PBE+D4 gives KLi6BiO6 [R-3m] (uniaxial [1-100] strain of +0.5%) a hole mass (harmonic mean over directions) of 1.777 m_e, an energy relative to the unstrained cell of 0.078 meV/atom and a uniaxial stress, positive in tension of 0.470 GPa.